First-principles data

Mg2Cu3Zn in P63/mmc was studied in r²SCAN, where its shear modulus equals 46 GPa and its Young's modulus equals 120 GPa.